First-principles data

At the HSE06, as a correction to r2SCAN+rVV10 level, the (001) surface of AgIn3P2Te2 (space group P-4m2) shows an ionization energy I from DFT-HSE06 of 4.99 eV and an electron affinity χ calculated with HSE06 of 4.11 eV. According to r2SCAN meta-GGA, a (041)-oriented surface of Pb3In2Te3I2 (space group Cmcm) has a surface energy σ of 0.1 J m-2. At the HSE06 hybrid DFT level, InAlO3 (space group C2/m) shows a N_v*K* (electrons, HSE06) of 1, a HSE06 conduction-band effective mass in the light-mass direction of 0.31 m_0, a maximum eigenvalue of the electron effective mass tensor at the HSE06 level of 0.35 m_0, an assured N_v*K* for electrons (HSE06) of 1, an assured conduction-band density of states effective mass at the HSE06 level of 0.32 m_0 and a smallest HSE06 direct gap between the first and second conduction bands near the band edge (up to 5 eV) of 3.33 eV. At the HSE06+D3 level, Bi2O(SeO3)(SeO4) (space group C2/c) shows a calculated band gap of 4.5 eV. At the r2SCAN+rVV10 level, La9C48O8 (space group R-3m) shows a formation energy per atom of -0.8 eV/atom. At the HSE06 hybrid DFT level, BaSn3O4 (space group P-62c) shows a calculated minimum direct band gap of 2.56 eV and a bandgap calculated with spin–orbit coupling (SOC) of 2.56 eV. At the r2SCAN meta-GGA level, In3GaN4 (space group I-42m) shows an ε_elec from r2SCAN of 8.68. According to r2SCAN+rVV10, zinc-blende cadmium(II) sulfide (space group F-43m) has a bulk modulus of 63 GPa. Experimentally, CdS (greenockite, P63mc) has a bulk modulus of 60.7 GPa (single crystal, 298 K, adiabatic, constant electric field). According to r2SCAN meta-GGA, the (111) surface of PdPtCdBi (space group Cmcm) (remark: perhaps lowered by a distortion) has a surface energy σ of 0.9 J m-2. At the HSE06 hybrid DFT level, ZnIn4As4Te (space group Cc) shows a calculated band gap of 0.7 eV. At the HSE06, as a correction to r2SCAN+rVV10 level, a (001)-oriented surface of HgZn13Ga2Al2S16Cl8 (space group P-4) shows a HSE06 E_vac − E_VBM at the most stable surface of 9.06 eV and an electron affinity χ calculated with HSE06 of 6.22 eV. According to r2SCAN meta-GGA, a (01-15)-oriented surface of Zr3WRe5 (space group R-3m) has a surface energy σ of 3.0 J m-2. At the r2SCAN+rVV10 level, bismuth(V) fluoride (BiF5) (space group Pnma) shows a bulk modulus of 20 GPa. At the HSE06 hybrid DFT level, Ag2ScAlHf2Se8 (space group P2221) shows a calculated minimum direct band gap of 1.27 eV, a bandgap calculated with spin–orbit coupling (SOC) of 1.14 eV, a density of 6.15 g/cm³ and an energy relative to competing phases of 46 meV atom⁻¹. According to r2SCAN meta-GGA, GeWO4 (space group Cc) has a formation energy per atom of -1.9 eV/atom. At the HSE06 with spin-orbit coupling where it matters, averaged at 300 K, over all directions level, MgCdS2 (space group Pna21) (carriers: holes) shows a direction-averaged hole mass from HSE06 of 1.67 m_0. According to r2SCAN meta-GGA, a (01-12)-oriented surface of copper(I) perrhenate (CuReO4) (space group P3121) has a surface energy σ of 0.2 J m-2. According to r2SCAN+U, Ni11Mn2O13 (space group P-1) has a max. atomic moment of 4.14 μB and an E(lowest non-FM order) − E(FM) of -98 meV per magnetic atom. At the r2SCAN+rVV10 level, K2Ti3Sb2Te2 (space group P-3m1) shows a formation energy per atom of -0.7 eV/atom. According to r2SCAN+rVV10, KZr5N5 (space group P4/nmm) has a mean atomic volume of 18 Å3/atom. According to r2SCAN meta-GGA, Li6BaCa3P2N8 (space group P21/c) has a formation energy per atom of -1.0 eV/atom. At the RPBE level, a (301)-oriented surface of Mn4Pt5 (space group I4/mmm) (remark: relaxed again to a volume 13% larger than its try's) shows a RPBE adsorption energy of O of 0.03 eV, a RPBE E_ad(CO) of -1.52 eV and an O adsorption energy minus CO adsorption energy (RPBE) of 1.55 eV. At the r2SCAN meta-GGA level, RbK2Li9Nb12O24 (space group P-31m) shows a total magnetic moment per atom of 0.0 μB/atom. According to r2SCAN meta-GGA, a (10-11)-oriented surface of AlB2-type zirconium boride has a surface energy σ of 2.9 J m-2.